I1 In1 Pb1 Se1 (space group R3m) (temperature: 300) was studied in r2SCAN+rVV10, where its lattice thermal conductivity in its best direction at 300 K by the Boltzmann equation in r2SCAN equals 0.62 W/(m K), its mean lattice thermal conductivity with one isotope of each element at 300 K by the Boltzmann equation in r2SCAN equals 0.61 W/(m K), its share of the heat-carrying phonons' scattering that is by four-phonon collisions at 300 K by the Boltzmann equation in r2SCAN equals 13.0 %, its free path beyond which half of the heat is carried at 300 K by the Boltzmann equation in r2SCAN equals 5.9 nm, its lattice thermal conductivity along a at 300 K by the Boltzmann equation in r2SCAN equals 0.62 W/(m K) and its lattice thermal conductivity along b at 300 K by the Boltzmann equation in r2SCAN equals 0.62 W/(m K).
Within r²SCAN, delafossite CuGaO2 (temperature: 300) is found to have a lattice thermal conductivity in its best direction at 300 K by the Boltzmann equation in r2SCAN of 43.95 W/(m K), a mean lattice thermal conductivity with one isotope of each element at 300 K by the Boltzmann equation in r2SCAN of 31.13 W/(m K), a share of the heat-carrying phonons' scattering that is by four-phonon collisions at 300 K by the Boltzmann equation in r2SCAN of 13.0 %, a free path beyond which half of the heat is carried at 300 K by the Boltzmann equation in r2SCAN of 135.2 nm, a lattice thermal conductivity along a at 300 K by the Boltzmann equation in r2SCAN of 23.82 W/(m K) and a lattice thermal conductivity along b at 300 K by the Boltzmann equation in r2SCAN of 23.82 W/(m K).
Within r²SCAN, Ga2 Ge1 N4 Zn1 (space group Cmc2_1) (temperature: 300) is found to have a lattice thermal conductivity in its best direction at 300 K by the Boltzmann equation in r2SCAN of 101.93 W/(m K), a mean lattice thermal conductivity with one isotope of each element at 300 K by the Boltzmann equation in r2SCAN of 100.79 W/(m K), a share of the heat-carrying phonons' scattering that is by four-phonon collisions at 300 K by the Boltzmann equation in r2SCAN of 3.6 %, a free path beyond which half of the heat is carried at 300 K by the Boltzmann equation in r2SCAN of 528.3 nm, a lattice thermal conductivity along a at 300 K by the Boltzmann equation in r2SCAN of 89.03 W/(m K) and a lattice thermal conductivity along b at 300 K by the Boltzmann equation in r2SCAN of 83.36 W/(m K).
Al5 O12 Sc3 (space group Ia-3d) (temperature: 300) was studied in r²SCAN, where its lattice thermal conductivity in its best direction at 300 K by the Boltzmann equation in r2SCAN equals 5.22 W/(m K), its share of the heat-carrying phonons' scattering that is by four-phonon collisions at 300 K by the Boltzmann equation in r2SCAN equals 5.3 %, its free path beyond which half of the heat is carried at 300 K by the Boltzmann equation in r2SCAN equals 37.8 nm, its lattice thermal conductivity along a at 300 K by the Boltzmann equation in r2SCAN equals 5.22 W/(m K), its lattice thermal conductivity along b at 300 K by the Boltzmann equation in r2SCAN equals 5.22 W/(m K) and its lattice thermal conductivity along c at 300 K by the Boltzmann equation in r2SCAN equals 5.22 W/(m K).